1. VTe5, P substituting for Te (6-fold site) in a sheet, 1 in 30: DFT (r2SCAN) electronic density of states near the Fermi level (within about 0.4 eV) 0.246 states/eV per atom, spin polarization near the Fermi level 32.44 %, total spin magnetic moment of the cell 6.269 μ_B, largest local spin magnetic moment μ_spin 1.643 μ_B
2. SnSc₄C₂Sb in P6̄m2, No. 187, Vac_Sc× defect (site 1 of 2), periodic cell with 32 atoms: DFT (r2SCAN) electronic density of states near the Fermi level (within about 0.4 eV) 0.329 states/eV per atom
3. MoNb₂Zr₃N₆ in P6̄m2, No. 187, vanadium on the Nb site, substituted fraction x = 1/8: MACE-MPA-0 (machine-learned potential) substitution energy 0.77 eV
4. Ga₂In₄PAs₅ in P1, No. 1, Hg_In defect (site 1 of 4), substituted fraction x = 1/12: DFT (r2SCAN) a-axis lattice constant 4.178 angstrom, unit-cell parameter b 8.339 angstrom, c lattice constant 9.431 angstrom, mean distance between the dopant and its 4 nearest neighbours 2.611 angstrom, volumetric strain based on volume per atom -0.117 %
5. SnCu₄ in P4/nbm, No. 125: DFT (r2SCAN) electronic density of states near the Fermi level (within about 0.4 eV) 0.284 states/eV per atom
6. NiPt₄Fe₄Mn in P4mm, No. 99: DFT (PBEsol) (remark: not the ground state) ΔEf -0.15 eV atom⁻¹
7. NaBe4P3 in C2/m: DFT (PBEsol) a-axis lattice constant 6.261 angstrom, unit-cell parameter b 3.616 angstrom, c lattice constant 10.22 angstrom, theoretical density 2.229 g/cm3, average nearest-neighbor distance ⟨dNN⟩ 2.223 angstrom, mean separation ⟨d⟩ between beryllium and its 3 closest neighbors 2.180 angstrom
8. MnPt5 in C2/m, neutral Mn-on-Pt antisite (site 3 of 3), 36-atom cell, Mn-rich: MACE-MPA-0 (machine-learned potential) formation energy E_f -0.98 eV
9. Al₆GaYN₈ in P4̄2m, No. 111: GW (G0W0@PBE) computed widest DOS gap near the Fermi level EF 3.586 eV, computed gap between the highest occupied and lowest unoccupied levels 3.586 eV
10. Pt₂GeSn(100) surface in Pmmn, No. 59, 7.9 Å thick layer: DFT (r2SCAN) (remark: doubtful) electronic density of states near the Fermi level (within about 0.2 eV) 0.457 states/eV per atom
11. AlRu₃Ta₄ in P4/mmm, No. 123: PET-OMAD-S (machine-learned potential) (remark: without LO-TO splitting) highest-frequency Γ mode without LO–TO splitting 290 cm^-1
12. Ga₃Co₄Fe in R3̄m, No. 166: DFT (r2SCAN) electronic density of states near the Fermi level (within about 0.4 eV) 0.541 states/eV per atom, spin polarization near the Fermi level -11.31 %, largest local spin magnetic moment μ_spin 3.013 μ_B
13. GaRbFr₂F₆ in Fm3̄m, No. 225, Ge_Ga defect, substituted fraction x = 1/4: DFT (r2SCAN) total spin magnetic moment of the cell 1 μ_B, largest local spin magnetic moment μ_spin 0.307 μ_B
14. MgZn4 in C2/m, Ga substituting for Zn (site 1 of 2), 1 in 24: hybrid DFT (HSE06) substitution energy -0.13 eV
15. Cu₂Ni₂Ru(101̄1) surface in R3̄m, No. 166, 6.6 Å thick layer: rev-vdW-DF2 (remark: doubtful: it includes the strain energy of another functional's geometry) E_surf 2.38 J/m²
16. NbCr in Pm-3m, (110) surface, 10.8 Å film: rVV10 computed VBM–CBM gap 0.00 eV
17. Fr₃HBrF in C2/m, No. 12: hybrid DFT (HSE06) (remark: doubtful) harmonic mean of the directional hole effective masses 7.315 m₀
18. TlPdGd(101̄0) surface in P6̄2m, No. 189, 13.3 Å thick layer: HISS electronic density of states near the Fermi level (within about 0.2 eV) 0.475 states/eV per atom, spin polarization near the Fermi level -7.28 %, largest local spin magnetic moment μ_spin 7.187 μ_B
19. Pt₃LaSb in I4mm, No. 107, Sbᵢ× defect, 25-atom host supercell, chemical potentials taken from the elemental phases: rev-vdW-DF2 (remark: doubtful: it includes the strain energy of another functional's geometry) formation energy E_f 1.15 eV
20. BaSr2CrF8 in P-1, neutral Cu interstitial, 36-atom cell, from the pure elements: hybrid DFT (HSE06) formation energy E_f 3.26 eV
21. Bi3SbTe2 in C2/c: SevenNet-0 (machine-learned potential) (remark: doubtful: it relaxed to a cell whose proportions differ from the given one's by over 8%; without LO-TO splitting) highest-frequency Γ mode without LO–TO splitting 103 cm^-1
22. Pt₂Te₃ in C2/m, No. 12, Al_Pt defect (next to 3 Pt and 3 Te), substituted fraction x = 1/12: hybrid DFT (HSE06) electronic density of states near the Fermi level (within about 0.4 eV) 0.268 states/eV per atom
23. TaWMoSi6 in I4mm, neutral Si vacancy (next to 4 Mo, 5 Si and 1 W), 36-atom cell, from the pure elements: hybrid DFT (HSE06) (remark: doubtful: it includes the strain energy of another functional's geometry) formation energy E_f 3.55 eV
24. V₂MnS₆ in C2/m, No. 12: rVV10 electronic density of states near the Fermi level (within about 0.2 eV) 0.392 states/eV per atom, spin polarization near the Fermi level -41.86 %, largest local spin magnetic moment μ_spin 1.773 μ_B